Simulation summary

Formula; System; Method; Kinetic energy of the F along the normal (at 6.73 fs) [eV]; Kinetic energy of the F along the normal (at 14.89 fs) [eV]; Kinetic energy of the F along the normal (at 25.39 fs) [eV]; Kinetic energy of the F along the normal (at 36.52 fs) [eV]; Kinetic energy of the F along the normal (at 52.98 fs) [eV]; Kinetic energy of the F along the normal (at 72.05 fs) [eV]
F-terminated Si(100)-(2×1) (one F per dimer atom); recoil ejection of F from the surface, one trajectory with 6.914 eV imparted along the outward normal to the topmost atom, F, held to the surface by 1 F-Si bond, 1.18 nm² surface cell at 0 K; r2SCAN molecular dynamics; 5.22; 3.24; 1.85; 1.19; 0.78; 0.63